First-principles data

crystal & symmetry & system & functional & remark & result \\
\hline
F & Cmce, no. 64 & - & rev-vdW-DF2 & - & calculated band gap 2.84 eV \\
MoMnNi$_{2}$ & I4/mmm, no. 139 & - & MACE-MPA-0 (machine-learned potential) & - & shear modulus (Hill average) 91.49 GPa; Young's modulus (Hill average) 235.3 GPa; elastic constant C11 234.6 GPa; elastic constant C12 140.1 GPa; elastic constant C13 145.6 GPa; elastic constant C33 341.9 GPa \\
WCo$_{4}$Al$_{3}$ & I4/mmm, no. 139 & - & TM & - & volume 11.9 Å³ per atom \\
Pb$_{2}$ZrO$_{4}$ & I4/mmm, no. 139 & - & MS1 & - & mean electron mass 0.40 electron masses \\
Ag$_{2}$Cr$_{3}$TaS$_{8}$ & R$\bar{3}$m, no. 166 & up-up-down magnetic order & MVS & - & net moment 0.21 μB per atom \\
CoO & F$\bar{4}$3m, no. 216 & spin arrangement: tetrahedral & HSE06 & - & net moment 0.00 μB per atom \\
Hf$_{8}$Ru$_{3}$Zn & P4/mmm, no. 123 & - & BEEF-vdW & - & density of states within about 0.4 eV of the Fermi level 0.868 states/eV per atom \\
Sr$_{2}$LaNbO$_{6}$ & C2/m, no. 12 & - & SevenNet-l3i5+D3(BJ) (machine-learned potential) & - & lowest optical phonon at the zone centre (negative if imaginary) 21.65 cm⁻¹ \\
Ni$_{3}$Ir$_{2}$Co$_{5}$ & P3m1, no. 156 & - & vdW-DF-cx & - & net moment 1.05 μB per atom \\
ZrPt$_{4}$Se$_{8}$Te$_{2}$ & P3m1, no. 156 & - & rVV10 & - & density 8.236 g/cm³; mean distance to the nearest neighbour 2.632 Å; lattice constant a 3.868 Å; lattice constant c 27.36 Å; mean distance from the Zr site to its 6 nearest neighbours 2.826 Å \\
InAu$_{2}$Sb & P2$_{1}$/m, no. 11 & P21/m atomic arrangement with 60% mixed pairs & MACE-MPA-0 (machine-learned potential) & doubtful: it relaxed to a cell whose proportions differ from the given one's by over 8% & volume 22.7 Å³ per atom \\
HfSn4Se10 & P-3m1 & -0.5% biaxial strain in the (0001) plane & r²SCAN+D3(BJ) & - & hole mass (harmonic mean over directions) 0.313 m_e; energy relative to the unstrained cell 0.607 meV/atom; mean in-plane stress, positive in tension -0.701 GPa \\
Ir$_{2}$Pt$_{7}$ & P$\bar{3}$1m, no. 162 & - & r²SCAN+SOC & - & density of states within about 0.2 eV of the Fermi level 1.475 states/eV per atom \\
Co$_{5}$Ni & Cmmm, no. 65 & uniaxially strained by +1.6% along [100] & r2SCAN & - & net moment 1.67 μB per atom \\
MnRuZn$_{4}$ & Immm, no. 71 & - & PBEsol & not the ground state & bulk modulus 146 GPa \\
MnCo$_{4}$Pt & P2/m, no. 10 & - & PBEsol & - & density of states within about 0.2 eV of the Fermi level 0.962 states/eV per atom; spin polarisation near the Fermi level -44.37 %; largest spin moment on one atom 2.778 μB \\
Ni4Cu5Al3 & P3m1 & - & r²SCAN+rVV10 & - & density of states within about 0.4 eV of the Fermi level 0.456 states/eV per atom \\
Bi$_{2}$YS$_{4}$Cl & C2/m, no. 12 & under an applied pressure of 0.5 GPa & M06-HF & - & calculated smallest direct gap 7.293 eV \\
HfIrPd & Cmcm, no. 63 & - & PBEsol & - & elastic Debye temperature 264.3 K \\
GaOBr & Pmmn, no. 59 & - & LDA & - & mean electron mass 0.24 electron masses \\
SrAg$_{2}$SiS$_{3}$Se & P1, no. 1 & - & HSE06 & - & volume 23.0 Å³ per atom \\
Ta$_{5}$Mn$_{3}$ & P4/mmm, no. 123 & uniaxially strained by +1.5% along [001] & r2SCAN & - & lattice constant a 3.069 Å; lattice constant c 13.00 Å; density 14.51 g/cm³; mean distance to the nearest neighbour 2.654 Å; shortest distance from Ta to its first shell of neighbours 2.651 Å; longest distance from Ta to its first shell of neighbours 3.435 Å \\
ZrSeTe & C2/m & - & rVV10 & - & mean distance from the Zr site to its 6 nearest neighbours 2.831 Å \\
InGa2 & I4/mmm & +1% biaxial strain in the (001) plane & HSE06 & - & calculated band gap 0.00 eV \\